Simulation summary

compound; space group; case; functional; remark; result
wurtzite GaN; P63mc; interstitial As, charge +3; PBEsol; rough, as an atom is too loosely held to be harmonic; "on-site force constant of As along the softest direction 11.3 eV/Å²; on-site IFC of As (intermediate axis) 14.7 eV/Å²; maximum principal value of the onsite force-constant tensor Φii of the arsenic atom 29.2 eV/Å²"
hydroxylated m-HfO2(-111) with 2.3 terminal and 2.3 bridging OH groups per nm²; -; "band of the Hf-F stretch of F bonded to Hf and W (mixed with the symmetric Hf-O stretch of OH bonded to two Hf; the higher in wavenumber of 2 such; 2 modes per cell) at the reacting site after the step O-H* + WF6 → O-WF5* + HF, simulation cell of 1.3 nm²"; PBEsol; "other bonds also changed, which the equation doesn't show; the product may have lower forms"; average interatomic distance in the bonds that stretch 2.100 Å
C; Fd-3m; interstitial B, net spin 1 μB at charge 0 and 0 μB at charge -1; HSE06; "the same atoms are lower as another defect; may be a broken-symmetry spin state; it has rearranged away from the named sites"; "(0/-) defect level above the top of the valence band 3.06 eV; (0/-) defect level below the bottom of the conduction band 2.23 eV"
substitutional S on the site of a threefold N with three Ga neighbours, near the interface between Al2O3 and GaN(0001); -; 1.2 Å deep in GaN, interface 2, N-face (000-1) GaN/Al2O3; r2SCAN; "one site in one model; shallow levels aren't counted"; sole stable charge state within the GaN band gap 0.00 e
Al3Ni2; P-3m1; Y on the Al site, lowest-energy inequivalent site, rich limits bounded by the elemental phases or spontaneous vacancy formation, competing compounds not considered; PBEsol on r2SCAN geometries; not checked against measurements; "solution energy of Y under Ni-rich conditions, relative to bulk Y 0.61 eV; solution energy of Y under Al-rich conditions, relative to bulk Y 1.65 eV"
GaInZnO4; R3m; N on the O site, 1 × 10²⁰ cm⁻³ defects of charge -1 on oxygen sites surrounded by 3 Ga and 1 Zn, ordered structural model, phonon scattering by carriers ignored; HSE06 (partly with r2SCAN force constants) + T-matrix and Boltzmann transport; "the same calculation in r2SCAN missed its lab check on dopants that give free carriers; the defect's scattering is probably a little low; the real, disordered material conducts heat much less well"; c-axis lattice thermal conductivity κL at 300 K 17.0 W/m·K
H at the Σ5 (001) twist grain boundary in fcc Ir; -; 1.35 solute atoms per nm²; PBEsol; the same calculation in r2SCAN missed its lab check; E_seg at the most stable site (reference: most stable site in bulk Ir, negative = bound) -0.63 eV
bond-breaking attack by aqueous F⁻ on the Si–O bond of the Ga-silicate model cluster SiF3–OGa(OH)2(H2O); -; with 3 extra explicit water molecules and 1 M etchant, via an associative route; ωB97M-V/SMD//B3LYP-D4; "this method missed its lab check; includes the metal's uptake of water; the metal may hold too few waters; forms with a further bridge, which can be much lower, were left out"; "Int3 adduct free energy vs. free reactants (25 °C) -38.1 kJ/mol; TS4 Gibbs energy ΔG referenced to the separate reactants at 25 °C (transfer of hydrogen) -26.7 kJ/mol; free energy ΔG of the fourth reaction intermediate referenced to infinitely separated reactants (adduct, 25 °C) -28.6 kJ/mol; free energy of TS5 (Si-O bond breaking) at 25 °C with respect to the separated reactants -6.3 kJ/mol; relative Gibbs energy of the post-reaction complex (25 °C, separated reactants as zero) -20.9 kJ/mol"
RuSi; Pm-3m; under uniaxial strain perpendicular to (100), in-plane lattice parameters fixed; r2SCAN; "run without spin, though a magnetic state lies lower at the highest stress; past the first instability in r2SCAN"; "length of the most stretched Ru–Ru bond at 30% tensile strain 3.787 Å; length of the most stretched Ru–Ru bond at 33% tensile strain 3.875 Å; length of the most stretched Ru–Ru bond at 36% tensile strain 3.962 Å; length of the most stretched Ru–Ru bond at 39% tensile strain 4.049 Å; length of the most stretched Ru–Ru bond at 42% tensile strain 4.137 Å; length of the most stretched Ru–Ru bond at 45% tensile strain 4.224 Å"
Nb solute at the (11-21)[1-100] symmetrical tilt grain boundary in hcp Ru; -; solute concentration at the boundary of 1 atom/0.84 nm²; RPBE; only its sign in r2SCAN was checked against measurements; free-surface minus interface segregation energy per solute atom (Rice-Wang, negative = embrittling), with the most stable site on either fracture surface -0.26 eV
GaSb; F-43m; Ga PKA, primary knock-on atom with 4 bonds to Sb, initial kinetic energy 11.9 eV, directed along [1 1 0.17], 28° from head-on with a bonded neighbor, aimed 0.5 Å wide of the Ga atom 4.3 Å ahead, one 144-atom simulation at 0 K; r2SCAN; not checked against measurements; trajectory's peak potential energy above that of the defect-free crystal 9.91 eV
amorphous SiO2 with 2.1 OSiMe3 and 2.1 OH per nm²; -; etch step (*O)3Si(OSi(CH3)3) + HF(g) + HF(g) → (*O)3SiF + HF(g) + Si(CH3)3(OH)(g) (HF replacing OSi(CH3)3, with a second HF as the proton's relay), at the Si that starts bonded to O at 1.59, O at 1.61, O at 1.65 and O at 1.65 Å, whose 1.59 Å bond breaks, 1.45 nm² cell; transition-state theory on HSE06-D3(BJ)//r2SCAN+rVV10; "r2SCAN+rVV10 missed its lab check on barriers; one patch of a glass that a learned potential made; one site of one small amorphous model; the products lie above the transition state"; "base-10 logarithm of the first-order rate constant in s⁻¹ for reaction of the adsorbed reactant at 25 °C -4.2; base-10 logarithm of the first-order rate constant in s⁻¹ for reaction of the adsorbed reactant at 250 °C 2.5; base-10 logarithm of the first-order rate constant in s⁻¹ for reaction of the adsorbed reactant at 600 °C 6.1"
amorphous GaZnO_x (Ga/Zn = 2/1); -; "Ga atom (bonded to 5 O; 3.51 Å from the defect) at an O vacancy holding one H (charge -1; as H on metal; the missing O was bonded to 2 Ga and 1 Zn; nearest metals Ga at 1.6 Å, Zn at 1.8 Å, Ga at 3.1 Å, Zn at 3.4 Å and Ga at 3.5 Å)"; HSE06 on r2SCAN geometries; "such values missed their lab check; a learned potential made the glass; metals trap two of the electrons"; quadrupole interaction constant C_Q of the ⁷¹Ga nucleus -15.5 MHz
InAl3As4; P-43m; interstitial Ar, an ordered alloy; r2SCAN with HSE06 band edges; "the carriers may be the host's own; a lower state may be missing; a charge may not be stable"; "(2+/0) defect level above the top of the valence band 0.28 eV; (2+/0) defect level below the bottom of the conduction band 1.87 eV"
C adatom on Al(100); -; -; RPBE; the same calculation in r2SCAN+rVV10 missed its lab check on barriers; lowest hopping diffusion barrier 0.649 eV
Pd(001)/BaTiO3(001)/SrRuO3(001) capacitor, listed top to bottom, with SrO-ended SrRuO3 and tetragonal P4mm BaTiO3, in short circuit; -; 17 cation planes ending in TiO2, cubic perovskite SrRuO3 and fcc Pd electrodes coherently matched to the film, abrupt single-domain model, P pointing from the top interface toward the bottom; RPBE on r2SCAN+rVV10 geometries; "not checked against measurements; sensitive to spin; a band edge is near the Fermi level in r2SCAN+rVV10, so carriers may spill into the film"; electric field across the film thickness (negative when opposing the polarisation) -1.2 MV/cm
the reaction Mo((CH3)3CN)2Cl2* → Mo(CH3C(CH2)(CH3)N)((CH3)3CN)Cl2* + H* on Mo(110) precovered with 11.4 H per nm²; -; 1.75 nm² cell; harmonic transition-state theory on optB88-vdW//rev-vdW-DF2; "the same calculation in rev-vdW-DF2 missed its lab check on clean surfaces' barriers; may be too fast, as any rise to the separated fragments isn't counted"; "log10 kf(200 °C) in s⁻¹ 5.1; log10 kf(300 °C) in s⁻¹ 6.4; log10 kf(400 °C) in s⁻¹ 7.4; log10 of the reactive sticking coefficient at 300 °C, neglecting site blocking by the layer 0.0"
Al(dmap)(CH3)2 adsorbed on Al-terminated NiAl(100); -; dmap: 1-dimethylamino-2-propoxide; rev-vdW-DF2; some starts fell apart, so it may be short-lived; "length of the Al–O bond in the adsorbed state 1.92 Å; length of the C–O bond in the adsorbed state 1.45 Å; length of the longest C-N bond within the adsorbed species 1.51 Å"
free-standing (101) slab of tetragonal (P42/nmc) Hf0.5Zr0.5O2 with 6 cation layers; -; indexed on a 3.6 × 3.6 × 5.2 Å cell, Hf and Zr in alternate planes, with 2 H2O taken up on each face, doped with 1 Sr for Hf and 1 O vacancy per 45 Å² cell, dopants in the second cation layer at the face with the higher vacuum level before doping; PBEsol on r2SCAN+rVV10 geometries; "not checked against measurements; includes a lasting rearrangement of the host"; E_sol (from rock-salt SrO, releasing m-HfO2) -0.502 eV per Sr
uncovered (110) face of tungsten; -; band of the symmetric C-H stretch of CH2 bonded to C and S (one mode per cell) at the reacting site after the step EtSH → SEt* + H* (EtSH dissociates at a bond to H), simulation cell of 1.1 nm²; PBEsol; the product may have lower forms; average interatomic distance in the bonds that stretch 1.103 Å
monoclinic β-Ga2O3 (C2/m) with 4.17% of the Ga atoms replaced by Mn (1.6×10²¹ cm⁻³); -; neutral dopant in a periodic supercell, site coordinated by 6 O, undoped r2SCAN lattice parameters, Cs site symmetry, without SOC; HSE06 on r2SCAN geometries; "not checked against measurements; another form is close in energy, and other methods may prefer it; one dopant per cell can't show mixed charge states"; free carriers per dopant in the host bands 0.00
perovskite SrHfO3 with 1 Zn_Hf and 2 Ta_Hf substitutions in 8 formula units; -; lowest-energy config. found, stress = 0, SG P-1, pseudocubic a ≤ b ≤ c; PBEsol on r2SCAN+rVV10 geometries; not checked against measurements; "a-axis Born effective charge averaged over the O atoms -2.74 e; mean Born charge of oxygen in the b direction -2.72 e; ⟨Z*cc⟩ of O -2.73 e"
zinc blende GaN with Li on 8.33% of the cation sites and Hf on 16.7% of the cation sites; -; stress-free, one quasi-random Ga36Hf8Li4N48 cell; LDA; not checked against measurements; E − Ewz 74.8 meV per formula unit
GaN(0001) with an overlayer of HfO2; -; "Ga atom (bonded to 3 N at 1.87 to 1.88 Å; 0.0 Å from the defect's centre; 1.2 Å into the GaN from the interface at the Ga face (0001) of GaN) at a Ga dangling bond (backed by three N) (charge +1; 1.2 Å into the GaN from the interface at the Ga face (0001) of GaN) in a stack"; HSE06; one small model of the interface; ground-state intrinsic atomic orbital charge q_IAO of Ga 0.96 e
amorphous In2O3 capped with amorphous HfO2; -; "added Al atom (bonded to 5 O at 1.80 to 2.05 Å; 3.1 Å into the amorphous In2O3 from the interface) at Al on In's site with added H (charge +1; 3.5 Å into the amorphous In2O3 from the interface) in a stack"; r2SCAN ΔSCF on HSE06 geometries; "atoms' shifts narrowly missed their lab check; one small model of the interface; includes a wider rearrangement of the stack"; Al 2p BE vs. amorphous In2O3 VBM (calibrated to one measured line) 72.33 eV
NbOI2-type NbOCl2 monolayer; -; -2% strain on the metal-oxygen chain axis, other lattice vector held, relaxed from a polar initial guess; r2SCAN; not checked against measurements; "2D stress along the metal-oxygen chain axis, positive if tensile -2.55 N/m; 2D stress along the halogen-bridged axis, positive if tensile -0.10 N/m"
gaseous SiOF2; -; name: difluorooxosilicon; G0W0@ωB97X-D3(BJ)//ωB97X-D3(BJ); -; "vertical ionization energy from occupied level 1 (counted from the HOMO, degenerate levels as one) 12.3 eV; vertical ionization energy from occupied level 2 (counted from the HOMO, degenerate levels as one) 12.6 eV; vertical ionization energy from occupied level 3 (counted from the HOMO, degenerate levels as one) 14.1 eV; vertical ionization energy from occupied level 4 (counted from the HOMO, degenerate levels as one) 17.1 eV; vertical ionization energy from occupied level 5 (counted from the HOMO, degenerate levels as one) 17.6 eV; vertical ionization energy from occupied level 6 (counted from the HOMO, degenerate levels as one) 18.4 eV"
amorphous GaZnO_x (Ga/Zn = 1/2); -; "Ga atom (with a share of the trapped electrons; neighbours O at 1.90, 1.91 and 1.93 Å; nearest metal Zn at 2.60 Å; 5.35 Å from the defect) at interstitial H (charge -1; as a hydroxyl; nearest metals Zn at 2.5 Å, Zn at 2.6 Å, Ga at 2.7 Å, Zn at 2.7 Å and Ga at 2.7 Å)"; HSE06 on r2SCAN geometries; "such values missed their lab check; a learned potential made the glass; metals trap two of the electrons, and in HSE06 such forms are almost never as stable as charge +1; includes a lasting rearrangement of the glass; the sign means little, as η is near 1"; "quadrupole interaction constant C_Q of the ⁷¹Ga nucleus -22.3 MHz; EFG tensor asymmetry 0.92"
solid Mn(hfac)2(C3H6O)2 (C3H6O has SMILES CC(C)=O); -; molecular crystal, space group Cc, an ordered model of a disordered crystal; r2SCAN-D4//rev-vdW-DF2; "the same calculation in rev-vdW-DF2 missed its lab check on differences between like compounds; melting and decomposition are ignored; this method overstates metal-organics' vapor pressures, on average over tenfold; a very soft mode may overstate the entropy and pressure"; "base-10 logarithm of the vapor pressure in Pa at 25 °C -3.5; base-10 logarithm of the vapor pressure in Pa at 75 °C 0.1; base-10 logarithm of the vapor pressure in Pa at 125 °C 2.8; base-10 logarithm of the vapor pressure in Pa at 175 °C 4.9; T_sub(P_vap = 1 Torr) 384 K"
TiN(111)/o-Hf0.5Zr0.5O2/TiN(111) capacitor; -; "Zr atom (bonded to 4 O at 2.08 to 2.23 Å, 1 H at 2.17 Å and 1 Ti at 3.06 Å; bonded to the added H; 2.8 Å into the orthorhombic Hf0.5Zr0.5O2 from the electrode's outer plane that the polarization points towards) at interstitial H (1.8 Å into the orthorhombic Hf0.5Zr0.5O2 from the electrode's outer plane that the polarization points towards) in a stack"; r2SCAN ΔSCF; "atoms' shifts narrowly missed their lab check; one small model of the interface; the stack's own moments are left out; without the defect, a final state screened by an electron from the metal, up to 1 eV under the poorly screened one; a final state screened by an electron from the metal, up to 1 eV under the poorly screened one"; Zr 3d BE shift vs. the same atom without the defect 0.08 eV
AlN(10-10) (clean surface); -; "Si atom (in H4Si2; bonded to 2 H and Si, and to N of the surface; one of 2 alike) of reacted Si2H6 (split into H4Si2 (on N) and 2 × H (on Al)), surface concentration Γ = 1.08 nm⁻²"; PBEsol ΔSCF on r2SCAN+rVV10 geometries; "its lab check passed, but had no case like this; other products may be lower"; Si 2p3/2 core ionization energy (relative to the vacuum level of the surface with no adsorbate, calibrated using one experimental peak) 106.15 eV
reaction Al(CH3CH(CH2)CH3)3* → Al(CH3CH(CH2)CH3)2* + CH3CH(CH2)CH3* on Al/Cu-terminated η2-CuAl(001) (axes b < c < a); -; -; optB88-vdW//rev-vdW-DF2; "the same calculation in rev-vdW-DF2 missed its lab check; a pose with a barely broken bond is lower"; transition-state energy relative to the adsorbed reactant 0.17 eV